Relaxed structures from a DFT study of the Al vacancy at the Al core of the 90° Shockley partial in AlAs (F-43m)

They can include metastable forms and reference structures, such as a clean host or a free molecule. Learned potentials proposed many of the starting structures, and made any amorphous part.

The defect in the dipole's cell (Al287As288, charge -1), relaxed in r2SCAN:
575
Lattice="19.6482 -19.728 0.0167 22.0094 19.728 -0.0284 0 0 16.0645" pbc="T T T"
As 10.988 -10.286 0.016
As 17.98 -10.274 0.011
As 24.91 -10.256 0.003
Al 20.304 -9.45 0.012
Al 27.212 -9.426 0.008
As 20.34 -6.987 0.02
As 27.231 -6.977 0.021
Al 22.663 -6.155 0.021
Al 29.546 -6.189 0.039
Al 8.662 -6.098 0.01
Al 15.699 -6.142 0.006
As 22.787 -3.692 0.024
As 29.606 -3.731 0.034
As 8.634 -3.611 0.007
Al 18.164 -2.875 0.012
Al 25.119 -2.856 0.027
Al 10.975 -2.725 0.046
Al 20.805 0.415 0.014
Al 13.564 0.537 0.048
As 14.176 2.926 0.009
As 21.132 2.866 0.012
Al 16.521 3.681 0.028
Al 23.482 3.704 0.018
As 16.681 6.137 0.025
As 30.639 6.116 0.014
As 9.867 6.237 0.005
As 23.611 6.168 0.011
Al 32.985 6.948 -0.006
Al 12.155 7.027 0.014
Al 18.991 6.97 0.016
Al 25.952 6.983 0.015
As 19.049 9.432 0.011
As 12.155 9.459 0.023
As 26.004 9.457 0.001
Al 14.47 10.211 0.022
Al 21.354 10.276 0
Al 28.337 10.286 0.006
As 14.457 12.642 0.037
As 21.34 12.742 -0.013
As 28.342 12.769 -0.011
Al 16.736 13.492 -0.018
Al 23.651 13.574 -0.018
Al 30.626 3.631 0.06
Al 31.938 -3.021 0.167
As 10.888 -0.242 0.192
As 32.49 -0.615 0.552
As 34.793 -0.621 1.7
As 14.944 -0.377 1.939
As 7.178 -0.313 1.944
Al 39.369 0.421 1.946
As 22.076 19.316 1.919
As 17.002 -16.852 1.993
Al 19.314 -16.022 1.992
As 19.189 -13.561 2.007
As 26.074 -13.502 1.995
Al 14.476 -12.781 2.012
Al 21.499 -12.734 2.004
As 14.475 -10.291 2.01
As 21.461 -10.274 2.016
As 28.332 -10.232 2.021
Al 16.809 -9.452 2.019
Al 30.645 -9.473 2.038
Al 9.824 -9.435 2.029
Al 23.77 -9.438 2.016
As 16.847 -6.976 2.024
As 23.8 -6.98 2.026
As 30.636 -7.046 2.047
As 9.847 -6.938 2.019
Al 19.189 -6.158 2.026
Al 12.201 -6.13 1.993
Al 26.109 -6.144 2.03
As 5.092 -3.653 2.013
As 12.278 -3.661 1.957
As 19.308 -3.693 2.029
As 26.217 -3.69 2.035
Al 35.154 -3.046 1.982
Al 21.659 -2.861 2.029
Al 7.426 -2.784 2.017
Al 14.658 -2.836 2.01
As 21.973 -0.408 2.009
As 28.842 -0.436 2.029
Al 4.745 0.448 1.954
Al 17.321 0.415 1.986
Al 24.368 0.416 2.001
As 4.266 2.88 1.977
As 17.677 2.858 2.016
As 24.659 2.872 2.011
Al 34.18 3.555 1.997
Al 20.004 3.694 2.017
Al 27.045 3.654 2.03
Al 6.517 3.785 1.953
As 27.124 6.134 2.013
As 34.151 6.062 1.989
As 13.261 6.203 2.038
As 20.143 6.155 2.019
Al 29.476 6.936 2.04
Al 15.573 6.975 2.036
Al 22.462 6.994 2.017
Al 8.709 7.064 1.982
As 15.605 9.42 2.039
As 29.508 9.43 2.012
As 22.517 9.46 2.008
Al 17.901 10.254 2.017
Al 24.839 10.291 2.005
As 17.877 12.71 2.008
As 24.834 12.762 1.992
Al 20.168 13.556 1.993
Al 27.159 13.6 1.995
As 20.069 16.015 1.971
Al 22.358 16.856 1.962
Al 32.955 -6.339 2.076
Al 28.543 -2.888 2.058
As 31.747 2.796 2.087
As 10.874 3.002 2.062
Al 13.182 3.758 2.062
As 32.928 -3.942 2.158
Al 31.144 0.388 2.309
Al 10.635 0.594 2.487
As 3.532 -0.407 3.924
As 38.153 -0.413 3.9
Al 35.681 0.347 3.872
As 20.468 -16.852 4.002
Al 22.76 -16.012 4.002
As 15.678 -13.591 4.015
As 22.644 -13.556 4.016
Al 18.004 -12.753 4.016
Al 24.934 -12.709 4.019
As 10.99 -10.309 4.029
As 17.98 -10.283 4.023
As 24.9 -10.258 4.029
Al 20.304 -9.454 4.026
Al 13.318 -9.446 4.025
Al 27.197 -9.424 4.031
As 13.346 -6.96 4.026
As 20.342 -6.989 4.031
As 27.213 -6.985 4.041
Al 22.665 -6.152 4.035
Al 8.69 -6.055 4.027
Al 15.691 -6.133 4.035
As 36.294 -3.753 4.028
As 15.785 -3.655 4.048
As 22.788 -3.692 4.036
As 8.723 -3.531 4.023
Al 3.831 -2.865 3.998
Al 11.195 -2.89 4.022
Al 18.161 -2.86 4.037
As 18.424 -0.404 4.034
As 25.441 -0.406 4.039
Al 1.186 0.424 3.95
Al 20.806 0.416 4.014
Al 8.128 0.683 4.036
As 35.44 2.813 3.983
As 14.314 2.883 4.036
As 21.149 2.867 4.018
As 7.554 3.058 4.01
Al 16.613 3.701 4.045
Al 23.498 3.697 4.019
Al 37.782 3.663 3.97
Al 9.81 3.939 4.027
As 16.708 6.154 4.04
As 23.622 6.166 4.017
As 9.834 6.348 4.018
Al 32.983 6.921 4.01
Al 19.014 6.979 4.03
Al 25.961 6.985 4.016
Al 12.153 7.054 4.035
As 19.053 9.435 4.021
As 12.154 9.484 4.033
As 26.014 9.463 4.008
Al 21.356 10.275 4.015
Al 28.349 10.296 4.014
As 21.331 12.736 4
As 28.365 12.789 4
Al 16.726 13.523 4.019
Al 23.638 13.565 3.994
As 23.536 16.026 3.974
Al 18.895 16.868 3.966
Al 29.522 -6.198 4.052
As 29.558 -3.77 4.076
Al 31.844 -2.959 4.134
Al 25.12 -2.852 4.052
As 11.96 -0.554 4.104
As 32.278 -0.619 4.115
Al 14.16 0.432 4.101
Al 27.838 0.358 4.149
As 28.192 2.828 4.058
Al 30.606 3.582 4.123
As 30.639 6.08 4.064
Al 14.471 10.23 4.053
As 14.456 12.658 4.077
Al 10.455 0.632 5.519
As 6.878 -0.386 5.911
Al 39.341 0.41 5.914
As 22.073 19.323 5.94
As 16.976 -16.861 6.011
Al 19.295 -16.032 6.015
As 19.178 -13.569 6.027
As 26.06 -13.499 6.046
Al 14.501 -12.763 6.029
Al 21.49 -12.739 6.031
As 14.489 -10.285 6.032
As 21.454 -10.277 6.037
As 28.332 -10.21 6.048
Al 16.819 -9.451 6.033
Al 9.823 -9.448 6.034
Al 23.763 -9.438 6.041
As 9.841 -6.953 6.033
As 16.855 -6.979 6.037
As 23.793 -6.981 6.046
Al 19.192 -6.16 6.039
As 5.037 -3.697 6.004
As 19.308 -3.697 6.042
Al 21.65 -2.864 6.039
Al 35.148 -2.907 6.034
Al 7.351 -2.824 5.996
As 34.909 -0.455 6.012
As 21.916 -0.409 6.034
Al 4.568 0.429 5.966
Al 24.272 0.423 6.023
As 4.217 2.878 6.006
As 17.723 2.858 6.05
As 24.631 2.876 6.037
As 10.935 2.994 5.966
Al 34.243 3.621 6.03
Al 20.037 3.692 6.038
Al 27.008 3.686 6.041
Al 6.465 3.784 6.037
Al 13.243 3.754 6.037
As 34.186 6.106 6.015
As 13.276 6.2 6.027
As 20.157 6.155 6.034
As 27.106 6.156 6.033
Al 29.461 6.947 6.05
Al 15.585 6.984 6.049
Al 22.473 6.986 6.027
Al 8.691 7.087 6.031
As 29.501 9.433 6.026
As 22.515 9.451 6.02
Al 17.909 10.25 6.029
Al 24.835 10.273 6.016
As 17.885 12.699 6.016
As 24.813 12.74 6.001
Al 20.168 13.562 6.005
Al 27.133 13.566 5.999
As 20.063 16.023 5.978
Al 22.352 16.861 5.978
Al 30.649 -9.45 6.054
As 30.649 -7.019 6.06
Al 32.954 -6.251 6.097
Al 12.193 -6.133 6.059
Al 26.104 -6.145 6.051
As 32.923 -3.825 6.148
As 12.264 -3.655 6.094
As 26.214 -3.698 6.06
Al 14.66 -2.812 6.089
Al 28.514 -2.797 6.065
As 29.076 -0.443 6.08
Al 17.36 0.41 6.112
As 31.903 2.757 6.133
As 15.61 9.427 6.057
As 15.002 -0.363 6.237
Al 32.492 0.324 6.288
As 10.125 -0.452 7.675
Al 27.745 0.369 7.906
Al 36.044 0.401 7.932
As 20.463 -16.859 8.029
Al 22.756 -16.023 8.043
As 15.689 -13.568 8.042
As 22.645 -13.562 8.043
Al 18.013 -12.742 8.04
As 10.983 -10.308 8.046
As 17.98 -10.276 8.044
Al 13.316 -9.462 8.047
Al 20.302 -9.451 8.046
Al 8.611 -6.166 8.036
As 36.31 -3.79 8.012
As 8.524 -3.706 8.019
Al 3.837 -2.87 8.018
Al 25.083 -2.852 8.042
Al 10.835 -2.823 7.962
As 3.551 -0.41 8.034
As 25.368 -0.403 8.04
As 38.357 -0.431 7.991
Al 1.186 0.417 8.005
Al 7.884 0.406 7.985
As 28.163 2.83 8.043
As 35.492 2.828 8.034
As 7.621 2.877 7.987
As 14.371 3.004 8.05
Al 23.488 3.699 8.049
Al 37.811 3.697 8.01
Al 9.853 3.816 7.99
As 23.611 6.162 8.043
As 9.84 6.252 8.006
Al 32.97 6.923 8.019
Al 12.148 7.025 8.029
Al 19.036 7.001 8.043
Al 25.946 6.974 8.043
As 25.989 9.442 8.031
As 12.152 9.458 8.03
As 19.065 9.454 8.039
Al 21.366 10.283 8.028
Al 28.32 10.252 8.033
As 21.335 12.744 8.014
As 28.299 12.721 8.013
Al 16.736 13.497 8.024
Al 23.642 13.566 8.009
As 23.539 16.028 7.988
Al 18.917 16.832 8.004
Al 24.933 -12.703 8.059
As 24.904 -10.251 8.054
Al 27.205 -9.419 8.062
As 13.36 -6.983 8.054
As 20.333 -6.988 8.051
As 27.227 -6.974 8.06
Al 15.703 -6.156 8.056
Al 22.653 -6.154 8.051
Al 29.539 -6.182 8.067
As 15.816 -3.69 8.073
As 22.76 -3.695 8.055
As 29.592 -3.736 8.067
Al 18.178 -2.876 8.064
As 18.477 -0.428 8.109
Al 20.816 0.415 8.065
As 21.146 2.866 8.059
Al 30.581 3.565 8.089
Al 16.655 3.753 8.053
As 30.629 6.068 8.053
As 16.738 6.194 8.053
Al 14.46 10.242 8.062
As 14.442 12.682 8.09
Al 31.911 -3.018 8.218
Al 13.875 0.612 8.284
As 32.431 -0.611 8.684
Al 11.519 0.633 9.345
As 34.75 -0.613 9.753
As 17.013 -16.85 10.036
Al 19.322 -16.02 10.044
As 19.189 -13.562 10.047
As 26.09 -13.557 10.046
Al 14.472 -12.785 10.05
As 9.841 -6.946 10.039
Al 12.175 -6.057 10.016
As 5.036 -3.695 10.032
As 12.208 -3.55 9.959
Al 35.158 -3.034 10.023
Al 7.355 -2.848 10.045
As 28.742 -0.45 9.986
Al 24.257 0.434 10.043
Al 39.424 0.431 10
As 4.278 2.867 10.024
As 10.957 2.985 9.96
Al 34.187 3.561 10.03
Al 6.56 3.716 10.017
Al 13.209 3.846 10.012
As 34.14 6.063 10.026
As 13.283 6.273 10.049
Al 8.724 7.021 10.035
As 29.505 9.422 10.042
As 22.511 9.452 10.04
Al 17.915 10.261 10.049
Al 24.829 10.276 10.037
As 17.89 12.712 10.04
As 24.811 12.743 10.022
Al 20.18 13.552 10.029
Al 27.132 13.567 10.021
As 20.085 16.01 10.01
Al 22.373 16.852 10.007
As 22.115 19.313 10.009
Al 21.498 -12.737 10.052
As 14.472 -10.299 10.059
As 21.456 -10.277 10.053
As 28.34 -10.267 10.055
Al 16.808 -9.463 10.055
Al 30.653 -9.497 10.057
Al 9.823 -9.44 10.053
Al 23.763 -9.441 10.061
As 30.646 -7.071 10.057
As 16.848 -6.991 10.068
As 23.786 -6.985 10.059
Al 32.943 -6.296 10.142
Al 19.185 -6.169 10.065
Al 26.095 -6.159 10.062
As 19.301 -3.706 10.079
As 26.177 -3.704 10.054
Al 21.64 -2.867 10.066
Al 28.493 -2.91 10.059
Al 14.638 -2.809 10.053
As 7.073 -0.39 10.128
As 21.913 -0.412 10.083
Al 4.697 0.425 10.061
Al 17.35 0.405 10.132
As 17.69 2.855 10.077
As 24.634 2.881 10.065
Al 20.008 3.689 10.069
Al 27.018 3.675 10.054
As 27.11 6.147 10.055
As 20.147 6.151 10.055
Al 29.469 6.93 10.063
Al 15.595 7.005 10.056
Al 22.461 6.987 10.05
As 15.617 9.444 10.063
As 15.006 -0.383 10.216
As 31.74 2.76 10.15
As 32.901 -3.867 10.256
Al 31.014 0.385 10.422
As 11.052 -0.225 11.674
As 38.177 -0.421 11.923
Al 35.774 0.405 11.855
As 20.496 -16.853 12.049
As 13.324 -6.913 12.046
Al 8.668 -6.089 12.045
As 8.664 -3.599 12.025
Al 3.853 -2.876 12.049
Al 11.026 -2.69 11.96
Al 1.235 0.427 12.04
Al 27.67 0.405 11.979
Al 8.491 0.532 11.989
As 35.467 2.849 12.013
As 7.73 2.897 12
Al 37.811 3.686 12.004
As 9.878 6.228 12.03
Al 32.979 6.938 12.04
As 26.003 9.462 12.046
Al 21.355 10.266 12.049
Al 28.337 10.288 12.042
As 21.338 12.729 12.037
As 28.345 12.772 12.026
Al 23.645 13.559 12.033
As 23.553 16.021 12.018
Al 18.911 16.853 12
Al 22.796 -16.027 12.052
As 15.685 -13.578 12.051
As 22.655 -13.57 12.057
Al 18.01 -12.748 12.052
Al 24.953 -12.744 12.058
As 10.984 -10.294 12.062
As 17.981 -10.284 12.059
As 24.896 -10.292 12.062
Al 20.302 -9.458 12.061
Al 27.195 -9.479 12.066
Al 13.305 -9.413 12.053
As 20.338 -6.997 12.067
As 27.185 -7.043 12.067
Al 29.503 -6.323 12.067
Al 22.656 -6.16 12.066
Al 15.684 -6.135 12.07
As 29.48 -3.91 12.05
As 36.311 -3.766 12.05
As 15.765 -3.668 12.081
As 22.768 -3.702 12.07
Al 18.144 -2.869 12.082
Al 25.089 -2.868 12.063
As 3.588 -0.416 12.065
As 18.442 -0.419 12.146
As 25.347 -0.412 12.059
Al 20.801 0.417 12.106
Al 13.594 0.515 12.083
As 28.179 2.838 12.082
As 14.191 2.924 12.052
As 21.131 2.868 12.082
Al 16.525 3.678 12.06
Al 23.477 3.706 12.068
Al 9.988 3.781 12.097
As 16.688 6.136 12.063
As 30.632 6.095 12.098
As 23.61 6.171 12.062
Al 18.996 6.964 12.059
Al 25.948 6.989 12.057
Al 12.155 7.052 12.065
As 19.052 9.423 12.053
As 12.153 9.481 12.064
Al 14.473 10.217 12.08
As 14.465 12.647 12.105
Al 16.738 13.508 12.052
Al 30.606 3.605 12.152
Al 31.703 -3.046 12.254
As 31.166 -0.628 12.755
As 28.883 -0.607 13.852
As 34.856 -0.481 13.886
As 16.989 -16.856 14.042
Al 19.31 -16.029 14.048
As 12.167 -3.527 14.047
Al 35.143 -2.943 14.036
Al 7.431 -2.819 14.038
As 7.263 -0.35 13.98
Al 4.814 0.44 14.017
Al 39.344 0.418 13.951
As 10.934 2.715 14.044
As 4.321 2.871 14.028
Al 6.605 3.712 14.019
As 34.196 6.146 14.044
Al 8.749 7.022 14.045
As 17.896 12.69 14.048
As 24.832 12.753 14.042
Al 20.177 13.555 14.039
Al 27.158 13.586 14.038
As 20.078 16.019 14.013
Al 22.368 16.857 14.017
As 22.067 19.316 13.979
As 19.18 -13.569 14.06
As 26.113 -13.557 14.056
Al 14.511 -12.737 14.058
Al 21.492 -12.745 14.06
As 14.489 -10.262 14.053
As 21.45 -10.285 14.069
As 28.348 -10.263 14.075
Al 23.758 -9.454 14.065
Al 30.655 -9.479 14.097
Al 9.825 -9.428 14.072
Al 16.822 -9.445 14.065
As 16.858 -6.98 14.067
As 23.777 -7 14.074
As 30.646 -7.047 14.099
As 9.839 -6.932 14.062
Al 32.956 -6.296 14.121
Al 19.195 -6.165 14.073
Al 26.088 -6.194 14.076
Al 12.162 -6.036 14.056
As 5.093 -3.669 14.051
As 19.313 -3.706 14.075
As 26.153 -3.745 14.077
Al 28.472 -3.026 14.057
Al 21.656 -2.869 14.082
Al 14.574 -2.818 14.078
As 14.727 -0.351 14.113
As 21.955 -0.416 14.093
Al 17.198 0.422 14.1
Al 24.295 0.436 14.083
As 17.629 2.855 14.081
As 24.632 2.886 14.075
Al 19.973 3.685 14.08
Al 27.002 3.693 14.068
Al 34.278 3.676 14.058
Al 13.062 3.782 14.053
As 20.129 6.147 14.073
As 13.267 6.22 14.068
As 27.109 6.162 14.067
Al 15.574 6.969 14.074
Al 22.452 6.986 14.069
Al 29.458 6.973 14.082
As 15.616 9.409 14.081
As 22.513 9.452 14.06
As 29.501 9.455 14.058
Al 17.91 10.24 14.061
Al 24.836 10.282 14.056
As 32.924 -3.864 14.171
As 31.941 2.826 14.159
Al 32.618 0.435 14.394
Al 35.974 0.377 15.879
As 20.491 -16.853 16.047
Al 22.792 -16.024 16.041
Al 24.95 -12.709 16.045
As 13.35 -6.952 16.039
As 36.306 -3.792 16.026
As 3.617 -0.395 16.006
As 25.522 -0.409 16.023
As 38.301 -0.434 15.983
Al 1.219 0.425 16.011
Al 27.927 0.412 16.023
Al 8.383 0.534 15.98
As 35.483 2.818 16.047
As 28.22 2.859 16.047
Al 37.807 3.691 16.034
Al 9.95 3.796 15.959
As 23.567 16.04 16.028
Al 18.91 16.832 16.02
As 15.687 -13.57 16.067
As 22.659 -13.563 16.06
Al 18.011 -12.741 16.07
Al 13.319 -9.435 16.062
As 15.795 -3.674 16.058
Al 3.876 -2.856 16.056
As 18.439 -0.422 16.055
As 7.695 2.915 16.052
